r2SCAN + SOC run on 2H-MoS₂ (space group #194), hole transport (remark: The undoped crystal's own electrons and holes change the coefficient by 10 μV/K or more up to 10¹⁸ per cm³ at 900 K, and the second set's often at heavier doping and lower temperature too. Those values hang on the gap, and on giving electrons and holes the same relaxation time. r2SCAN usually makes a gap too narrow. HSE06 gives these bands a gap of 1.46 eV) finished: thermopower at 900 K for a doping level of 1e+18 cm⁻³ = 461 μV/K, thermopower at 900 K for a doping level of 1e+19 cm⁻³ = 401 μV/K, thermopower at 900 K for a doping level of 1e+20 cm⁻³ = 213 μV/K, thermopower at 900 K for a doping level of 1e+21 cm⁻³ = 75 μV/K
HSE06 + SOC run on RbCd(CO₃)F (space group #187), hole transport (remark: The holes are so heavy that they may hop rather than move in bands, which the calculation assumes) finished: thermopower at 900 K for a doping level of 1e+18 cm⁻³ = 877 μV/K, thermopower at 900 K for a doping level of 1e+19 cm⁻³ = 678 μV/K, thermopower at 900 K for a doping level of 1e+20 cm⁻³ = 480 μV/K, thermopower at 900 K for a doping level of 1e+21 cm⁻³ = 280 μV/K